Computed values

Formula	Symmetry	Functional	Result
NaFe(SO₄)F·2H₂O	P2₁/m	r2SCAN+U	elastic constant C44 16.5 GPa; elastic constant C55 22.9 GPa; elastic constant C66 18.0 GPa; elastic constant C15 -13.1 GPa; elastic constant C25 -10.5 GPa; elastic constant C35 -8.5 GPa
Pt₄Fe	R3̄m	r2SCAN with spin–orbit coupling	MCA constant -1.73 MJ/m³; E_MCA -0.80 meV per magnetic atom; spin magnetisation 0.65 T
Ag₃PF₆Cl₂	C2/m	r2SCAN meta-GGA	elastic constant C44 9.6 GPa; elastic constant C55 5.1 GPa; elastic constant C66 8.5 GPa; elastic constant C15 4.3 GPa; elastic constant C25 1.9 GPa; elastic constant C35 5.2 GPa
CsPb2NpCl8	P-1	r2SCAN+rVV10	formation energy relative to the convex hull 107 meV atom⁻¹; cohesive energy per atom 3.74 eV atom⁻¹; ρ 4.60 g/cm^3; spin-orbit-corrected formation energy per atom -1.808 eV atom⁻¹
C₁₂H₁₀Cl₂CsN₂O₄	P1̄	r2SCAN+rVV10 shifted to the HSE06 gap	computed absorption onset energy minus bandgap 0.01 eV; direct absorption edge (α = 10 μm⁻¹) 0.78 eV; direct absorption coefficient at 589 nm 0.059 per μm; limiting efficiency of a 0.5-micrometre-thick solar cell based on the direct absorption spectrum 17.0 %
2H-vanadium diselenide	-	r2SCAN+rVV10 shifted to the HSE06 gap	ordinary refractive index at 589 nm 4.20; refractive index nc at 589 nm 3.36
Al₃MnLa₃Si₂	P6̄2m	r2SCAN meta-GGA	magnitude of CQ(Mn) 29.6 MHz; highest ν_NQR(Mn) 8.88 MHz; Vzz at the Al nucleus -1.76 ×10²¹ V/m²; ηQ(Al) 0.03; magnitude of CQ(Al) 6.23 MHz; highest ν_NQR(Al) 1.87 MHz
VMgO₃	Cmcm	r2SCAN+U	elastic constant C11 233 GPa; elastic constant C12 79.3 GPa; elastic constant C13 35.9 GPa; elastic constant C22 194 GPa; elastic constant C23 85.8 GPa; elastic constant C33 248 GPa